DFT results

oxygen vacancy (V_O) in the vicinity of the Al2O3/GaN(0001) interface, 4.7 Å into amorphous Al2O3 from interface 2 (N face, (000-1), of GaN), site bonded to 3 Al
functional: HISS
remark: one site in one model; the same calculation in HSE06 missed its lab check
transition level above valence band of GaN (+1/0): 3.48 eV

near-interface V_N in a pseudomorphic Al0.25Ga0.75N/GaN(0001) heterostructure, 4.1 Å into the Al0.25Ga0.75N from interface 2, the N face, (000-1), of GaN against Al0.25Ga0.75N, at a site bonded to 1 Al + 3 Ga
functional: HISS
remark: one site in one model; a metastable level in HSE06; the same calculation in HSE06 missed its lab check
transition level above valence band of GaN (+3/+2): 0.86 eV
transition level above valence band of GaN (+2/+1): 0.81 eV

an O vacancy near the interface of SiO2 on the polar faces of GaN, 4.8 Å into the amorphous SiO2 from interface 2, the N face, (000-1), of GaN against SiO2, at a site bonded to 2 Si
functional: r2SCAN meta-GGA
remark: one site in one model; a metastable level in HSE06; the same calculation in HSE06 missed its lab check
transition level above valence band of GaN (+1/0): 0.43 eV

Ga dangling bond back-bonded to three N atoms near the interface of Si3N4 on the polar faces of GaN, 0.6 Å into the GaN from its (0001) gallium-face interface with Si3N4 (interface 1)
functional: HISS
remark: one site in one model; a metastable level in HSE06; the defect moves or rebonds away from this site; the same calculation in HSE06 failed its lab check on Si and SiC
transition level above valence band of GaN (0/-1): 2.69 eV